First-principles data

r²SCAN+rVV10 predicts that MnCr2Te6 (C2/m, No. 12) has a computed bandgap in the monolayer limit of 0.00 eV.
r²SCAN+rVV10 predicts that Hf2SiAsTe2 (P-4m2, No. 115) has a computed bandgap in the monolayer limit of 0.00 eV.
HSE06 predicts that CdMn2Br6 (C2/m, No. 12) has a computed bandgap in the monolayer limit of 4.32 eV.
HSE06 predicts that ZrS2Cl2 (C2/m) has a computed bandgap in the monolayer limit of 2.62 eV.
r²SCAN+rVV10 gives Nb2PtSe4S2 (C2/m, No. 12) a computed bandgap in the monolayer limit of 0.00 eV.
r²SCAN+rVV10 predicts that Ca2Br3Cl (P-3m1, No. 164) has a computed bandgap in the monolayer limit of 5.64 eV.
r²SCAN+rVV10 predicts that Tl4SeS (C2/m, No. 12) has a computed bandgap in the monolayer limit of 1.49 eV, a computed minimum direct band gap of the monolayer of 1.59 eV and a computed monolayer band gap with spin-orbit coupling of 1.31 eV.
HSE06 gives CuHP2O6 (C2/c, No. 15) a computed bandgap in the monolayer limit of 4.34 eV.
HSE06 gives AmSI (R-3m, No. 166) a computed bandgap in the monolayer limit of 1.80 eV.
HSE06 predicts that RhSbS4 (C2/m) has a computed bandgap in the monolayer limit of 2.03 eV.
HSE06 predicts that PbBi2Po4 (R-3m, No. 166) has a computed bandgap in the monolayer limit of 0.82 eV.
HSE06 predicts that C20H12CuN2O4 (C2/c, No. 15) has a computed bandgap in the monolayer limit of 3.51 eV.
HSE06 gives CaSnI4 (P2/m) a computed bandgap in the monolayer limit of 3.12 eV.
r²SCAN+rVV10 predicts that CuCd3Br8 (C2/m, No. 12) has a computed bandgap in the monolayer limit of 0.90 eV and a computed minimum direct band gap of the monolayer of 0.93 eV.
HSE06 predicts that AsP3 (Cm, No. 8) has a computed bandgap in the monolayer limit of 2.54 eV.
HSE06 gives CaSn2S5 (Pmmn, No. 59) a computed bandgap in the monolayer limit of 2.38 eV.
HSE06 predicts that C2H5LiS (P21/c) has a computed bandgap in the monolayer limit of 4.35 eV.
r²SCAN+rVV10 predicts that VSbS4 (C2/m) has a computed bandgap in the monolayer limit of 0.69 eV and a computed monolayer band gap with spin-orbit coupling of 0.69 eV.
HSE06 gives Ti2IBr3 (Pmn2_1, No. 31) a computed bandgap in the monolayer limit of 2.64 eV.
HSE06 gives Tb2S2IBr (Pmm2, No. 25) (remark: 4f levels left out) a computed bandgap in the monolayer limit of 3.73 eV.
HSE06 predicts that Sn2OF2 (C2/m, No. 12) has a computed bandgap in the monolayer limit of 3.46 eV.
r²SCAN+rVV10 gives TaMoS4 (Cmm2, No. 35) a computed bandgap in the monolayer limit of 0.24 eV, a computed minimum direct band gap of the monolayer of 0.37 eV and a computed monolayer band gap with spin-orbit coupling of 0.22 eV.
HSE06 gives UHIBr (R3m, No. 160) a computed bandgap in the monolayer limit of 2.22 eV.
HSE06 predicts that InSe2 (C2/m, No. 12) has a computed bandgap in the monolayer limit of 1.32 eV.